DFT results

Formula & System & Theory & Remark & Result \\
\hline
amorphous InGaZnO4 of low density (4.75 g/cm³) & O atom (neighbours Ga at 1.80 Å (which has 4 O), Zn at 1.95 Å (4 O), In at 2.13 Å (5 O)), defect-free, quenched sample 7, 1 eV broadening, energy scale calibrated to ZnO's measured peak & r²SCAN with half a core hole & such values missed their lab check; a learned potential made the glass & onset of the O K-edge absorption (where the cross-section reaches 0.25 Mb) 532.17 eV; centroid of the O K-edge absorption (over 528 to 548 eV) 538.93 eV; peak energy of the O K-edge absorption (1st of 2 peaks) 536.5 eV; peak energy of the O K-edge absorption (2nd of 2 peaks) 541.8 eV \\
amorphous In-Ga-Zn oxide (In:Ga:Zn = 1:4:1) & O atom (of a hydroxyl; neighbours Ga at 1.94 Å (which has 5 O), In at 2.09 Å (5 O); H at 0.987 Å; 0.99 Å from the defect) at interstitial H (charge +1; as a hydroxyl; nearest metals Ga at 2.4 Å, Ga at 2.6 Å, In at 2.6 Å, Ga at 2.8 Å and Ga at 2.9 Å), 1 eV broadening, energy scale calibrated to ZnO's measured peak & LAK with a full core hole on r²SCAN geometries & such values missed their lab check; a learned potential made the glass; includes a lasting rearrangement of the glass & onset of the O K-edge absorption (where the cross-section reaches 0.25 Mb) 533.09 eV; centroid of the O K-edge absorption (over 528 to 548 eV) 539.81 eV; peak energy of the O K-edge absorption (1st of 4 peaks) 534.6 eV; peak energy of the O K-edge absorption (2nd of 4 peaks) 537.1 eV; peak energy of the O K-edge absorption (3rd of 4 peaks) 538.8 eV; peak energy of the O K-edge absorption (4th of 4 peaks) 541.6 eV \\
non-crystalline In–Ga–Zn oxide with [In]:[Ga]:[Zn] = 2:1:3 & O atom (neighbours Zn at 1.93 Å (which has 4 O), Zn at 1.95 Å (5 O), In at 2.05 Å (5 O)), defect-free, melt-quenched sample 4, broadened by 1 eV, energy scale aligned to the experimental peak of ZnO & LAK with a full core hole on r²SCAN geometries & such values missed their lab check; a learned potential made the glass & onset of the O K-edge absorption (where the cross-section reaches 0.25 Mb) 531.51 eV; centroid of the O K-edge absorption (over 528 to 548 eV) 538.21 eV; peak energy of the O K-edge absorption (1st of 2 peaks) 534.6 eV; peak energy of the O K-edge absorption (2nd of 2 peaks) 536.8 eV \\
amorphous Ga-Zn-O with Ga:Zn = 2:1 & O atom (neighbours Zn at 1.96 Å (which has 5 O), Zn at 1.98 Å (5 O), Ga at 2.00 Å (4 O), Zn at 2.02 Å (4 O)), defect-free, melt-quenched sample 2, broadened by 1 eV, energy scale aligned to the experimental peak of ZnO & r²SCAN with half a core hole & such values missed their lab check; a learned potential made the glass & onset of the O K-edge absorption (where the cross-section reaches 0.25 Mb) 532.11 eV; centroid of the O K-edge absorption (over 528 to 548 eV) 539.27 eV; peak energy of the O K-edge absorption (1st of 3 peaks) 535.6 eV; peak energy of the O K-edge absorption (2nd of 3 peaks) 539.7 eV; peak energy of the O K-edge absorption (3rd of 3 peaks) 545.9 eV \\
amorphous In-Ga-O with In:Ga = 1:2 & O atom (neighbours Ga at 1.85 Å (which has 5 O), Ga at 1.98 Å (5 O), In at 2.23 Å (6 O)), defect-free, melt-quenched sample 7, broadened by 1 eV, energy scale aligned to the experimental peak of ZnO & r²SCAN with a full core hole & such values missed their lab check; a learned potential made the glass & onset of the O K-edge absorption (where the cross-section reaches 0.25 Mb) 531.74 eV; centroid of the O K-edge absorption (over 528 to 548 eV) 538.80 eV; peak energy of the O K-edge absorption (1st of 5 peaks) 533.5 eV; peak energy of the O K-edge absorption (2nd of 5 peaks) 535.1 eV; peak energy of the O K-edge absorption (3rd of 5 peaks) 539.0 eV; peak energy of the O K-edge absorption (4th of 5 peaks) 542.7 eV \\
amorphous In-Ga-O with In:Ga = 1:5 & O atom (neighbours Ga at 1.83 Å (which has 4 O), Ga at 1.87 Å (4 O), Ga at 1.87 Å (4 O)), defect-free, melt-quenched sample 8, broadened by 1 eV, energy scale aligned to the experimental peak of ZnO & r²SCAN with a full core hole & such values missed their lab check; a learned potential made the glass & onset of the O K-edge absorption (where the cross-section reaches 0.25 Mb) 532.96 eV; centroid of the O K-edge absorption (over 528 to 548 eV) 538.96 eV; peak energy of the O K-edge absorption (the only peak) 536.7 eV \\
non-crystalline In–Ga–Zn oxide with [In]:[Ga]:[Zn] = 3:1:1 & O atom (neighbours Zn at 1.84 Å (which has 4 O), Zn at 1.89 Å (4 O), In at 2.09 Å (6 O)), defect-free, melt-quenched sample 5, broadened by 1 eV, energy scale aligned to the experimental peak of ZnO & r²SCAN with a full core hole & such values missed their lab check; a learned potential made the glass & onset of the O K-edge absorption (where the cross-section reaches 0.25 Mb) 531.85 eV; centroid of the O K-edge absorption (over 528 to 548 eV) 538.66 eV; peak energy of the O K-edge absorption (1st of 3 peaks) 534.2 eV; peak energy of the O K-edge absorption (2nd of 3 peaks) 540.0 eV; peak energy of the O K-edge absorption (3rd of 3 peaks) 542.7 eV \\
amorphous In-Zn oxide (In:Zn = 1:2) & O atom (neighbours Zn at 1.93 Å (which has 4 O), In at 2.05 Å (5 O), In at 2.13 Å (6 O); 3.23 Å from the defect) at an O vacancy (charge +2; the missing O was bonded to 3 Zn; nearest metals Zn at 2.1 Å, Zn at 2.2 Å, Zn at 2.8 Å, Zn at 2.8 Å and Zn at 3.2 Å), 1 eV broadening, energy scale calibrated to ZnO's measured peak & r²SCAN with a full core hole & such values missed their lab check; a learned potential made the glass & onset of the O K-edge absorption (where the cross-section reaches 0.25 Mb) 531.24 eV; centroid of the O K-edge absorption (over 528 to 548 eV) 538.53 eV; peak energy of the O K-edge absorption (1st of 2 peaks) 532.8 eV; peak energy of the O K-edge absorption (2nd of 2 peaks) 537.7 eV \\
non-crystalline In–Ga–Zn oxide with [In]:[Ga]:[Zn] = 2:1:1 & O atom (neighbours Ga at 1.89 Å (which has 5 O), Zn at 2.07 Å (5 O), Zn at 2.09 Å (4 O), In at 2.14 Å (5 O)), defect-free, melt-quenched sample 6, broadened by 1 eV, energy scale aligned to the experimental peak of ZnO & r²SCAN with half a core hole & such values missed their lab check; a learned potential made the glass & onset of the O K-edge absorption (where the cross-section reaches 0.25 Mb) 532.34 eV; centroid of the O K-edge absorption (over 528 to 548 eV) 538.75 eV; peak energy of the O K-edge absorption (1st of 2 peaks) 535.3 eV; peak energy of the O K-edge absorption (2nd of 2 peaks) 537.8 eV \\
amorphous In-Ga-Zn oxide (In:Ga:Zn = 2:3:1) & O atom (neighbours Ga at 1.79 Å (which has 4 O), In at 2.06 Å (6 O)), defect-free, quenched sample 2, 1 eV broadening, energy scale calibrated to ZnO's measured peak & r²SCAN with a full core hole & such values missed their lab check; a learned potential made the glass & onset of the O K-edge absorption (where the cross-section reaches 0.25 Mb) 530.99 eV; centroid of the O K-edge absorption (over 528 to 548 eV) 538.06 eV; peak energy of the O K-edge absorption (1st of 3 peaks) 533.7 eV; peak energy of the O K-edge absorption (2nd of 3 peaks) 539.4 eV; peak energy of the O K-edge absorption (3rd of 3 peaks) 546.7 eV \\
amorphous Ga-Zn-O with Ga:Zn = 1:5 & O atom (neighbours Zn at 1.93 Å (which has 4 O), Zn at 1.94 Å (4 O), Zn at 1.95 Å (4 O), Zn at 1.97 Å (4 O)), defect-free, melt-quenched sample 7, broadened by 1 eV, energy scale aligned to the experimental peak of ZnO & LAK with a full core hole on r²SCAN geometries & such values missed their lab check; a learned potential made the glass & onset of the O K-edge absorption (where the cross-section reaches 0.25 Mb) 532.43 eV; centroid of the O K-edge absorption (over 528 to 548 eV) 538.50 eV; peak energy of the O K-edge absorption (the only peak) 536.4 eV \\
amorphous In-Ga-O with In:Ga = 3:1 & O atom (neighbours Ga at 1.85 Å (which has 4 O), In at 2.08 Å (6 O), In at 2.16 Å (6 O)), defect-free, melt-quenched sample 6, broadened by 1 eV, energy scale aligned to the experimental peak of ZnO & r²SCAN with half a core hole & such values missed their lab check; a learned potential made the glass & onset of the O K-edge absorption (where the cross-section reaches 0.25 Mb) 531.91 eV; centroid of the O K-edge absorption (over 528 to 548 eV) 538.71 eV; peak energy of the O K-edge absorption (1st of 2 peaks) 533.9 eV; peak energy of the O K-edge absorption (2nd of 2 peaks) 538.5 eV \\
amorphous In-Ga-Zn oxide (In:Ga:Zn = 3:1:2) & O atom (neighbours Ga at 1.94 Å (which has 4 O), In at 2.22 Å (5 O), In at 2.22 Å (5 O), In at 2.30 Å (6 O); 1.67 Å from the defect) at an O vacancy (charge +2; the missing O was bonded to 2 In, 1 Ga and 1 Zn; nearest metals In at 2.0 Å, Ga at 2.1 Å, In at 2.6 Å, Zn at 2.8 Å and Zn at 3.2 Å), 1 eV broadening, energy scale calibrated to ZnO's measured peak & LAK with a full core hole on r²SCAN geometries & such values missed their lab check; a learned potential made the glass; includes a lasting rearrangement of the glass & onset of the O K-edge absorption (where the cross-section reaches 0.25 Mb) 532.08 eV; centroid of the O K-edge absorption (over 528 to 548 eV) 537.94 eV; peak energy of the O K-edge absorption (1st of 2 peaks) 533.6 eV; peak energy of the O K-edge absorption (2nd of 2 peaks) 539.7 eV \\
amorphous In-Zn-O with In:Zn = 2:1 & O atom (neighbours In at 2.09 Å (which has 5 O), In at 2.13 Å (6 O), In at 2.22 Å (6 O), In at 2.23 Å (6 O)), defect-free, melt-quenched sample 2, broadened by 1 eV, energy scale aligned to the experimental peak of ZnO & LAK with a full core hole on r²SCAN geometries & such values missed their lab check; a learned potential made the glass & onset of the O K-edge absorption (where the cross-section reaches 0.25 Mb) 531.98 eV; centroid of the O K-edge absorption (over 528 to 548 eV) 538.25 eV; peak energy of the O K-edge absorption (1st of 2 peaks) 533.6 eV; peak energy of the O K-edge absorption (2nd of 2 peaks) 537.6 eV \\
non-crystalline In–Ga–Zn oxide with [In]:[Ga]:[Zn] = 1:1:2 & O atom (neighbours In at 2.04 Å (which has 5 O), In at 2.12 Å (6 O), In at 2.23 Å (6 O), Zn at 2.25 Å (5 O); 3.05 Å from the defect) at an O vacancy (charge +2; the missing O was bonded to 2 In, 1 Ga and 1 Zn; nearest metals In at 2.3 Å, Zn at 2.5 Å, Ga at 2.8 Å, In at 2.8 Å and Ga at 3.0 Å), smeared by 1 eV, energy axis anchored to the peak position measured for ZnO & r²SCAN with half a core hole & such values missed their lab check; a learned potential made the glass & onset of the O K-edge absorption (where the cross-section reaches 0.25 Mb) 530.77 eV; centroid of the O K-edge absorption (over 528 to 548 eV) 538.36 eV; peak energy of the O K-edge absorption (1st of 3 peaks) 534.2 eV; peak energy of the O K-edge absorption (2nd of 3 peaks) 537.7 eV; peak energy of the O K-edge absorption (3rd of 3 peaks) 540.8 eV \\
amorphous Ga-Zn oxide (Ga:Zn = 1:1) & O atom (neighbours Ga at 1.86 Å (which has 4 O), Ga at 1.90 Å (4 O), Zn at 1.93 Å (4 O)), defect-free, quenched sample 7, 1 eV broadening, energy scale calibrated to ZnO's measured peak & LAK with a full core hole on r²SCAN geometries & such values missed their lab check; a learned potential made the glass & onset of the O K-edge absorption (where the cross-section reaches 0.25 Mb) 532.69 eV; centroid of the O K-edge absorption (over 528 to 548 eV) 538.56 eV; peak energy of the O K-edge absorption (1st of 2 peaks) 535.0 eV; peak energy of the O K-edge absorption (2nd of 2 peaks) 537.9 eV \\
non-crystalline In–Ga–Zn oxide with [In]:[Ga]:[Zn] = 10:1:1 & O atom (neighbours Ga at 1.89 Å (which has 3 O), In at 2.14 Å (5 O), In at 2.29 Å (5 O), In at 2.29 Å (6 O); 2.27 Å from the defect) at an O vacancy (charge 0; the missing O was bonded to 2 In and 1 Ga; nearest metals Ga at 1.5 Å, In at 1.6 Å, In at 2.3 Å, In at 3.2 Å and In at 3.5 Å), smeared by 1 eV, energy axis anchored to the peak position measured for ZnO & LAK with a full core hole on r²SCAN geometries & such values missed their lab check; a learned potential made the glass & onset of the O K-edge absorption (where the cross-section reaches 0.25 Mb) 531.41 eV; centroid of the O K-edge absorption (over 528 to 548 eV) 538.41 eV; peak energy of the O K-edge absorption (1st of 3 peaks) 534.2 eV; peak energy of the O K-edge absorption (2nd of 3 peaks) 541.3 eV; peak energy of the O K-edge absorption (3rd of 3 peaks) 544.6 eV \\
non-crystalline In–Ga–Zn oxide with [In]:[Ga]:[Zn] = 2:1:2 & random O atom, pristine & r²SCAN with half a core hole & such values missed their lab check; a learned potential made the glass & onset of the O K-edge absorption (where the cross-section reaches 0.25 Mb, with 1 eV broadening, calibrated to ZnO's measured peak, mean over 56 sites) 531.86 eV; onset of the O K-edge absorption (where the cross-section reaches 0.25 Mb, with 1 eV broadening, calibrated to ZnO's measured peak, lowest of 56 sites) 530.82 eV; onset of the O K-edge absorption (where the cross-section reaches 0.25 Mb, with 1 eV broadening, calibrated to ZnO's measured peak, highest of 56 sites) 533.02 eV; scatter (1σ) of the onset of the O K-edge absorption (over 56 sites) 0.59 eV; onset of the O K-edge absorption (where the cross-section reaches 0.25 Mb, with 1 eV broadening, calibrated to ZnO's measured peak, mean over the 5 sites where it's bonded to 2 Ga and 1 Zn) 532.68 eV \\
non-crystalline In–Ga–Zn oxide with [In]:[Ga]:[Zn] = 3:2:1 & mean spectrum of 64 random O atoms, defect-free model, absolute energies fixed by the experimental peak of ZnO, 1 eV broadening applied & r²SCAN with half a core hole & such values missed their lab check; a learned potential made the glass & onset of the O K-edge absorption (where the cross-section reaches 0.25 Mb) 531.75 eV; centroid of the O K-edge absorption (over 528 to 548 eV) 538.77 eV; peak energy of the O K-edge absorption (1st of 2 peaks) 534.3 eV; peak energy of the O K-edge absorption (2nd of 2 peaks) 537.9 eV \\
amorphous In-Zn-O with In:Zn = 1:5 & O atom (neighbours Zn at 1.95 Å (which has 4 O), Zn at 1.96 Å (4 O), Zn at 2.06 Å (4 O), Zn at 2.10 Å (4 O)), defect-free, melt-quenched sample 2, broadened by 1 eV, energy scale aligned to the experimental peak of ZnO & r²SCAN with half a core hole & such values missed their lab check; a learned potential made the glass & onset of the O K-edge absorption (where the cross-section reaches 0.25 Mb) 531.97 eV; centroid of the O K-edge absorption (over 528 to 548 eV) 538.54 eV; peak energy of the O K-edge absorption (1st of 3 peaks) 534.5 eV; peak energy of the O K-edge absorption (2nd of 3 peaks) 536.9 eV; peak energy of the O K-edge absorption (3rd of 3 peaks) 543.4 eV \\